Calculated properties

Er1 Li1 Sn1 in P63mc was studied in DFT-r2SCAN, where its unscreened plasma energy of free electrons equals 1.96 eV, its least unscreened plasma energy over polarisations equals 1.76 eV, its lowest plasmon equals 13.50 eV, its sunlight absorbed by an opaque piece equals 53 %, its daylight through a 10 nm film equals 27 % and its width of hyperbolic range equals 0.00 eV.
Within DFT-r2SCAN, Co1 Ga3 Zr2 in P63/mmc is found to have a unscreened plasma energy of free electrons of 2.63 eV, a lowest plasmon of 16.62 eV, a sunlight absorbed by an opaque piece of 47 %, a daylight through a 10 nm film of 24 %, a width of hyperbolic range of 0.00 eV and a mean interband ε2 from 800 to 2500 nm of 37.
La2 Rh1 Si2 in C2/m was studied in DFT-r2SCAN, where its unscreened plasma energy of free electrons equals 2.58 eV, its least unscreened plasma energy over polarisations equals 1.93 eV, its lowest plasmon equals 13.55 eV, its sunlight absorbed by an opaque piece equals 49 %, its daylight through a 10 nm film equals 32 % and its width of hyperbolic range equals 0.00 eV.
Within DFT-r2SCAN, Au2 Y1 Zn1 in R-3m is found to have a unscreened plasma energy of free electrons of 6.73 eV, a least unscreened plasma energy over polarisations of 5.50 eV, a lowest plasmon of 12.13 eV, a plasmonic quality −ε1/ε2 at 633 nm of 1.1, a sunlight absorbed by an opaque piece of 29 % and a daylight through a 10 nm film of 42 %.